formula, space group, functional, hyperbolic window width [eV], mean imaginary part of the interband dielectric function from 800 to 2500 nm
SrAu2Al2, I4/mmm, DFT (r2SCAN), 0.00, 24
Al2Zr5Sc, "Pbam, orthorhombic", DFT (r2SCAN), 0.00, 53